Calculated properties

the reaction SiH2Cl2* → SiHCl2* + H* on Si-terminated NiSi2(111) precovered with 5.2 CH2CHCH2 per nm² (1.15 nm² cell) was studied in RPBE//rev-vdW-DF2 (remark: the surface itself rearranges; the layer has a lower arrangement that the search missed; the barrier may be too high, as the path starts above the reactants' lowest state; the layer rearranges into a higher form than its reference, and a lower one may exist; the search may have missed a lower arrangement of the layer), where its Ea of the reverse step, with the products adsorbed apart as the reference equals 1.90 eV.
Within RPBE//rev-vdW-DF2, the reaction HCOOH* → HCO* + OH* on Ir(111) precovered with 1.9 hfac per nm² (1.61 nm² cell, hfac: hexafluoroacetylacetonate) (remark: the layer rearranges into a higher form than its reference, and a lower one may exist) is found to have an Ea of the reverse step, with the products adsorbed apart as the reference of 0.50 eV.
CH3CH2OH* → CH2CH2OH* + H* on Ru(0001) with 3.1 nm⁻² of preadsorbed N,N'-dimethylacetamidinate (1.59 nm² cell, Me-amd: N,N'-dimethylacetamidinate) was studied in RPBE//rev-vdW-DF2, where its Ea of the reverse step, with the products adsorbed apart as the reference equals 0.53 eV and its apparent activation barrier, referenced to the gas-phase reactant equals 2.60 eV.
the reaction Si3H8* → SiH3SiH2* + SiH3* on Ru/Si-terminated CsCl-type RuSi(110) precovered with 2.1 tmm per nm² (0.97 nm² cell, tmm: trimethylenemethane) was studied in r2SCAN+rVV10//rev-vdW-DF2 (remark: the same calculation in rev-vdW-DF2 missed its lab check on clean surfaces' barriers; a bond is so stretched that an adsorbate may be little more than its pieces; the barrier may be far too high, as the path may not begin at the reactant's lowest pose; the layer rearranges into a higher form than its reference, and a lower one may exist), where its Ea of the reverse step, with the products adsorbed apart as the reference equals 2.71 eV.
the reaction SiH2Cl2* → SiH2Cl* + Cl* on Si-terminated CoSi2(111) precovered with 3.4 (EtCp) per nm² (1.49 nm² of surface per periodic cell) was studied in rev-vdW-DF2 (remark: this method missed its lab check on clean surfaces' barriers; the layer rearranges into a lower form than its reference; the layer has a lower arrangement that the search missed; only an estimate, as no saddle converged), where its Ea of the reverse step, with the products adsorbed apart as the reference equals 1.73 eV.
the reaction Si3H8* → SiH3SiHSiH3* + H* on Si-terminated tetragonal MoSi2(112) precovered with 6.5 Br per nm² (1.24 nm² cell) was studied in optB88-vdW//rev-vdW-DF2 (remark: the same calculation in rev-vdW-DF2 missed its lab check on clean surfaces' barriers; the surface itself rearranges; the layer rearranges into a higher form than its reference, and a lower one may exist; the layer has a lower arrangement that the search missed), where its Ea of the reverse step, with the products adsorbed apart as the reference equals 1.22 eV.
SiH3CH3_ads → CH3_ads + SiH3_ads on the Co/Si-terminated (100) face of CoSi (areal density of preadsorbed Si = 13.7 nm⁻²) (1.17 nm² of surface per periodic cell) was studied in RPBE//rev-vdW-DF2, where its Ea of the reverse step, with the products adsorbed apart as the reference equals 3.33 eV and its apparent activation barrier, referenced to the gas-phase reactant equals 2.20 eV.